At the PBEsol on HSE06 geometries level, the point defect Pd_Zr in monoclinic zirconia (space group P2_1/c) (charge +1, spin 1/2, about C1 symmetry, nucleus: Zr with 7 O at 2.04 to 2.30 Å, 4.78 Å from the atom with the most spin) (remark: not checked against measurements; a lower, rearranged state exists) shows a CQ(⁹¹Zr) of -27.6 MHz. According to r2SCAN on HSE06 geometries, Y on Hf's site next to a vacancy of O in HfZrO4 (space group Pc) (polar orthorhombic phase, Hf and Zr in alternate (001) planes, charge 0, spin 1/2, on the O site with 2 Hf and 1 Zr at a mean 2.11 Å, about C1 symmetry, nucleus: Zr with 6 O at 2.03 to 2.22 Å, with the most spin) has a CQ(⁹¹Zr) of -55.6 MHz and a local spin population from Voronoi analysis of 0.273 electrons.